Computed values

formula; case; functional; remark; change in ionisation energy from the bare film (from the bulk band edge, mean of both faces) [eV]
free-standing HfO2 slab (parent phase: non-polar orthorhombic Pbcn, orientation: (111), cation layers: 5); hkl in the 4.9 × 5.7 × 5.2 Å cell setting, 4 H2O/48 Å² adsorbed on each face; one-shot HSE06 on r2SCAN+rVV10 orbitals and geometries; "not checked against measurements; some molecules are loosely bound and turn easily; sensitive to the arrangement of H"; -0.77
a free-standing (100) film of 6 cation layers cut from antipolar orthorhombic (Pbca) ZrO2; indexed on a 10.1 × 5.3 × 5.1 Å cell, with 1 H2O taken up on each face per 27 Å² cell; one-shot HSE06 on r2SCAN+rVV10 orbitals and geometries; "not checked against measurements; sensitive to the arrangement of H"; -0.74
freestanding (-111)-oriented monoclinic Hf0.5Zr0.5O2 (P21/c) thin film with a thickness of 5 cation layers; alternating planes of hafnium and zirconium, uptake of 1 NH3 per 44 Å² cell on each face; one-shot HSE06 on r2SCAN+rVV10 orbitals and geometries; "not checked against measurements; sensitive to the arrangement of H"; -1.53